Crystal	Case	Method	Remark	Longitudinal sound velocity v33^D [km/s]
wurtzite AlN with Ca on 16.7% of the cation sites and Ti on 16.7% of the cation sites	(0001) film at -1% biaxial strain, one quasi-random Al32Ca8Ti8N48 cell	r²SCAN+rVV10	not checked against measurements	9.09
wurtzite AlN with 8.33% La on the cation sublattice	(0001) film, equibiaxial strain -3%, one SQS realization, cell contents Al44La4N48	PBEsol	not checked against measurements	9.91
wurtzite Al0.83Sc0.17N with Y on 12.5% of the cation sites	stress-free, one quasi-random Al34Sc8Y6N48 cell	PBEsol	-	8.36
lithium- and silicon-codoped wurtzite AlN, with 12.5% and 25% of cation sites occupied, respectively	zero stress, one Al30Si12Li6N48 special quasirandom structure (SQS)	HSE06	-	10.86
wurtzite GaN with 8.33% La on the cation sublattice	(0001) film, equibiaxial strain +2%, one SQS realization, cell contents Ga44La4N48	LDA	not checked against measurements	7.26
wurtzite Al0.75Sc0.25N with 16.7% La on the cation sublattice	zero stress, one Al28Sc12La8N48 special quasirandom structure (SQS)	HSE06	-	7.62
wurtzite GaN with 37.5% Sc on the cation sublattice	zero stress, one Ga30Sc18N48 special quasirandom structure (SQS)	LDA	not checked against measurements	6.89
wurtzite GaN with 16.7% In on the cation sublattice	(0001) film, equibiaxial strain +1%, one SQS realization, cell contents Ga40In8N48	PBEsol	not checked against measurements	7.32
wurtzite AlN with 33.3% La on the cation sublattice	(0001) film, equibiaxial strain +1%, one SQS realization, cell contents Al32La16N48	r2SCAN	not checked against measurements	7.05
wurtzite AlN with Li on 12.5% of the cation sites and P on 12.5% of the cation sites	stress-free, one quasi-random Al36Li6P6N48 cell	r²SCAN+rVV10	-	9.65
wurtzite GaN with 25% La on the cation sublattice	zero stress, one Ga36La12N48 special quasirandom structure (SQS)	r2SCAN	not checked against measurements	6.34
wurtzite-type Al0.75Sc0.25N doped with silicon on 2.08% of the cation sites and carbon on 2.08% of the anion sites	zero stress, one Al35Sc12SiCN47 special quasirandom structure (SQS)	LDA	-	9.09
wurtzite ZnO with 8.33% Mg on the cation sublattice	zero stress, one Zn44Mg4O48 special quasirandom structure (SQS)	r²SCAN+rVV10	not checked against measurements	6.58
magnesium- and titanium-codoped wurtzite AlN, with 8.33% and 8.33% of cation sites occupied, respectively	zero stress, one Al40Mg4Ti4N48 special quasirandom structure (SQS)	r2SCAN	-	10.23
lithium- and boron-codoped wurtzite ZnO, with 8.33% and 8.33% of cation sites occupied, respectively	zero stress, one Zn40Li4B4O48 special quasirandom structure (SQS)	HSE06	not checked against measurements	6.30
wurtzite AlN:C,O (2.08% C and 2.08% O on an anion-site basis)	fully relaxed Al48CN46O supercell	HSE06	-	10.78
wurtzite AlN with Ti on 2.08% of the cation sites and C on 2.08% of the anion sites	stress-free, one quasi-random Al47TiCN47 cell	r2SCAN	-	11.03
magnesium- and tantalum-codoped wurtzite AlN, with 25% and 12.5% of cation sites occupied, respectively	(0001) film, equibiaxial strain -1%, one SQS realization, cell contents Al30Mg12Ta6N48	PBEsol	not checked against measurements	7.84
wurtzite ZnO with Mg on 16.7% of the cation sites	stress-free, one quasi-random Zn40Mg8O48 cell	r2SCAN	not checked against measurements	6.65
wurtzite GaN with Ca on 8.33% of the cation sites and Hf on 8.33% of the cation sites	stress-free, one quasi-random Ga40Ca4Hf4N48 cell	LDA	not checked against measurements	7.01
wurtzite-type Al0.67Sc0.33N doped with beryllium on 4.17% of the cation sites and oxygen on 4.17% of the anion sites	zero stress, one Al30Sc16Be2N46O2 special quasirandom structure (SQS)	r²SCAN+rVV10	-	8.82
wurtzite Al0.67Sc0.33N with 16.7% La on the cation sublattice	(0001) film, equibiaxial strain 0%, one SQS realization, cell contents Al24Sc16La8N48	r²SCAN+rVV10	not checked against measurements	7.38
wurtzite AlN with 25% Gd on the cation sublattice	zero stress, one Al36Gd12N48 special quasirandom structure (SQS)	HSE06	-	7.65
zinc- and zirconium-codoped wurtzite AlN, with 16.7% and 16.7% of cation sites occupied, respectively	zero stress, one Al32Zn8Zr8N48 special quasirandom structure (SQS)	PBEsol	-	8.12